DFT results

With PBEsol ΔSCF on r2SCAN geometries, we obtain for a nitrogen interstitial (N_i) in monoclinic HfO2 (charge -1, on the O site with 3 Hf at 2.04 to 2.14 Å, atom: Hf with 1 N at 2.09 Å and 7 O at 2.10 to 2.30 Å, 2.1 Å from the defect) (remark: such values missed their lab check, which had only other elements; the frozen core may make Hf's shifts 10 to 20% too large) an EB(Hf 4f) − EB(Hf 4f, perfect crystal) of -0.52 eV.
With ωB97M-V/SMD//B3LYP-D4, we obtain for acid hydrolysis of the B–N bond in the SiBN cluster model B(OH)2-NHSiH3 by aqueous H3O⁺ (associative pathway, 3 additional explicit waters, etchant concentration 1 mol/L) (remark: this method missed its lab check) a ΔE_elec of the product complex vs. separated reactants of -85.2 kJ mol⁻¹.
Calculations on the reaction N-MoCl4* + NH3 → N-MoCl3(NH2)* + HCl (co-reactant's ligand exchange; following N-H* + MoCl5 → N-MoCl4* + HCl; the grafted Mo is bonded to one N of the surface; one surface proton has also moved) on (0001) surface of β-Si3N4 covered by 6.0 NH2 and 6.0 NH per nm² (in-plane supercell area 1.50 nm²) with transition-state theory on ωB97M-V//r2SCAN+rVV10 (remark: r2SCAN+rVV10 missed its lab check on barriers; the products lie above the transition state) yield a log₁₀ of the first-order rate constant for reaction from the adsorbed state, in s⁻¹, at 400 °C of 4.2.
Calculations on an isolated AlN(11-20) slab of 7 cation planes built from the P6_3mc wurtzite phase (clean surface) with r2SCAN+rVV10 (remark: not checked against measurements) yield a CN_eff (cation layer 1 from the surface, two-face average) of 3.0, a CN_eff (cation layer 2 from the surface, two-face average) of 4.0, a CN_eff (cation layer 3 from the surface, two-face average) of 4.0 and a CN_eff (cation layer 4 from the surface, two-face average) of 4.0.
With optB88-vdW//PBE0-D3(BJ), we obtain for the gas-phase reaction Ni(EtCp)2 → NiH(EtCp) + cyclo[C(CHCH3)CHCHCHCH] (remark: not checked against measurements) a reaction enthalpy ΔrH at T = 298 K of 243.9 kJ mol⁻¹.
With harmonic transition-state theory on rev-vdW-DF2, we obtain for breakdown of HCOOH already adsorbed on ruthenium (10-11) into HCO* and OH* (remark: this method missed its lab check on barriers) a decadic logarithm of the forward rate coefficient in s⁻¹ at 200 °C of 11.3, a decadic logarithm of the forward rate coefficient in s⁻¹ at 300 °C of 11.7, a decadic logarithm of the forward rate coefficient in s⁻¹ at 400 °C of 12.0, a log10 of the site-normalized backward rate constant in s⁻¹ at unit coverages, 300 °C of 0.8 and a log₁₀ of the surface reaction probability per collision from the gas phase at 300 °C of 0.0.
With r2SCAN, we obtain for 4H-SiC (P63mc) with As on 2.08% of the C sites (1.0×10²¹ cm⁻³) (periodic array of neutral dopants, site beside 4 Si (hexagonal), at the undoped r2SCAN lattice, site symmetry 3m, no spin-orbit coupling) (remark: not checked against measurements; another form is close in energy, and other methods may prefer it) an impurity scattering potential for electrons (rms matrix element times cell volume) at q = 1.18 Å⁻¹ and 0.00 eV from the conduction band edge of 62 eV Å³.
Calculations on gaseous Ir(dmae)2 (name: bis(2-dimethylaminoethoxo)iridium) with PBE0-D3(BJ)//ωB97X-D3(BJ) (remark: not checked against measurements) yield a vertical IE of 5.90 eV and an adiabatic ionization potential of 5.64 eV.
With PBE0-D3(BJ)/SMD//B3LYP-D4 with no outer waters, we obtain for the aqueous conversion of [NiF(OH)(H2O)4] (octahedral, triplet) to [NiF(OH)(H2O)3] (square pyramidal, triplet) (atom balance closed with H2O(liq)) (remark: not checked against measurements) a standard ΔG at 25 °C of 6.4 kJ mol⁻¹.
Calculations on a Ga atom (with a share of the trapped electrons; neighbours O at 1.85, 1.88 and 1.91 Å; nearest metal Ga at 2.48 Å; 3.45 Å from the defect) at interstitial H (charge -1; as a hydroxyl; nearest metals Ga at 2.6 Å, Zn at 2.7 Å, Ga at 3.1 Å, Ga at 3.2 Å and Ga at 3.3 Å) in amorphous Ga-Zn oxide (Ga:Zn = 5:1) with HSE06 ΔSCF on r2SCAN geometries (remark: not checked against measurements; a learned potential made the glass; metals trap two of the electrons, and in HSE06 such forms are almost never as stable as charge +1; includes a lasting rearrangement of the glass; without the cell's charged background, about 0.2 eV higher per unit of positive charge) yield a ΔEB(Ga 2p) with respect to the pristine-film Ga average of -0.56 eV.
With PBE0-D3(BJ), we obtain for the gas-phase reaction YCl3 → YCl2 + Cl a r(Y-Cl), leaving ligand, reactant geometry of 2.431 Å, a total Mayer-Wiberg bond order to the leaving ligand of 0.94, a relaxed bond force constant k_relaxed for the bond that dissociates of 194 N/m, a total Bader charge of the departing ligand in the reactant complex of -0.72 e and a non-ZPE-corrected dissociation energy to fragments in their unrelaxed geometries of 514 kJ mol⁻¹.
With scalar-relativistic r2SCAN, we obtain for the isolated neutral Rb–Tc diatomic system (lowest electronic state obtained, classical binary collision, repulsive part of the potential only, energy in the centre-of-mass frame) (remark: not checked against measurements) a σm at 100 eV of 4.77 Å², a σm at 300 eV of 3.04 Å², a σm at 1000 eV of 1.66 Å² and a σm at 3000 eV of 0.862 Å².
Calculations on perovskite TbScO3 (stress-free, space group Pnma, pseudocubic axes a ≤ b ≤ c) with PBEsol on r2SCAN+rVV10 geometries (remark: not checked against measurements) yield an avg. O Born effective charge (BEC, aa component) of -2.70 e, a bb component of the Born effective charge tensor averaged over O sites of -2.70 e and a ⟨Z*cc⟩ of O of -2.47 e.
Calculations on CH3NC adsorbed on Ru/Si-terminated CsCl-type RuSi(110) with optB88-vdW//rev-vdW-DF2 (remark: the same calculation in rev-vdW-DF2 missed its lab check) yield a ΔE_form with CH4, NH3 and H2 gases as the energy reference of 2.49 eV.
Calculations on the gas-phase dissociation WHCl4⁺ → WHCl3⁺ + Cl with ωB97M-V//ωB97X-D3(BJ) (remark: not checked against measurements) yield a ΔE of dissociation at 0 K of 2.81 eV.
With rev-vdW-DF2 with HSE06 band edges, we obtain for a magnesium interstitial (Mg_i) in ScAl7N8 in Cm (ordered structure, atoms exchanged with the bulk elements) (remark: a lower state may be missing; not checked against measurements) a formation energy ΔEf with the Fermi level at the center of the bandgap of 3.07 eV and a favored charge state for the Fermi level at the gap center of 2 e.
Calculations on Mn on Ga's site next to a vacancy of Ga in wurtzite GaN in P63mc (net spin 5 μB at charge 0 and 4 μB at charge -1) with r2SCAN (remark: the spin is unsure; a lower electronic state was found; from an extrapolated curve; such barriers missed their lab check, and real ones can be far lower) yield a classical electron-capture energy barrier from the crossing of the configuration-coordinate curves, initial charge 0 of 0.86 eV.
With HSE06, we obtain for germanium on the aluminum site (Ge_Al) in rhombohedral perovskite LaAlO3 (minimum-energy configuration at every charge state) (remark: rough, as the host's stress is far from linear; not checked against measurements) a lowest of the three principal elastic dipole components, charge +1, Fermi level pinned to the VBM (positive = lattice dilation) of 1.8 eV, a P2 (principal elastic dipole components ordered P1 ≤ P2 ≤ P3, positive = expansive), q = +1, EF = E_VBM of 2.1 eV and an elastic dipole tensor, max. principal value (q = +1, EF at VBM, > 0 for expansion) of 2.1 eV.
Calculations on the gas-phase reaction Zn(OEt)2 → ZnH(OEt) + MeCHO with transition-state theory on r2SCAN-D4//PBE0-D3(BJ) (remark: not checked against measurements) yield a decadic logarithm of k∞ in s⁻¹ at a temperature of 200 °C of -1.8, a decadic logarithm of k∞ in s⁻¹ at a temperature of 300 °C of 0.8 and a decadic logarithm of k∞ in s⁻¹ at a temperature of 400 °C of 2.7.
Calculations on the gas-phase dissociative electron attachment e⁻ + Ta(NtBu)F → TaF + NtBu⁻ with ωB97M-V//ωB97X-D3(BJ) (remark: not checked against measurements; spin-contaminated) yield a 0 K thermochemical threshold energy of 5.47 eV.
Calculations on a Cl atom (bonded to Ti; one of 4 alike) of intact adsorbed TiCl4 on a-Al2O3 (7.2 OH/nm²) (coverage 0.90 × 10¹⁴ cm⁻²) with r2SCAN on r2SCAN+rVV10 geometries (remark: one small patch, and a learned potential made the glass; the surface is metastable, as it has a lower form) yield a net Bader charge of the chlorine atom in the ground state of -0.61 e, a Bader charge on Cl in the core-hole state, including the charge of the hole of 0.04 e, a gain in QTAIM electron population of the adsorbate due to the core hole (exaggerates the charge transfer) of 0.14 and a peak-to-peak variation of the initial-state chlorine 2p3/2 shift among like atoms of 0.14 eV.
With r2SCAN-D4//ωB97X-D3(BJ), we obtain for the gas-phase dissociative ionization e⁻ + GaH2Et → GaH2⁺ + C2H5 + 2 e⁻ (remark: not checked against measurements) a 0 K thermochemical threshold energy of 9.90 eV.
With LAK + Boltzmann transport with a constant relaxation time, we obtain for LuRhSn in P-62m (r2SCAN structure) (remark: the same calculation in r2SCAN missed its lab check on Hall coefficients for a constant mean free path) a 295 K ordinary Hall coeff. (low field, B along a, − for electrons, + for holes) of 1.52 ×10⁻¹⁰ m³/C, a low-field ordinary RH (295 K, H ∥ c) of 9.33 ×10⁻¹⁰ m³/C and an orientation-averaged normal Hall coefficient at 295 K (low field, negative for n-type conduction) of 4.12 ×10⁻¹⁰ m³/C.
With BEEF-vdW on rescaled rev-vdW-DF2 geometries, we obtain for W in place of one Ti atom 4.2 Å below the TiN(100) surface (remark: the same calculation in rev-vdW-DF2 missed its lab check on pure metals) a substitution energy E_sub (W on the Ti site, elemental solid reference states) of 3.56 eV.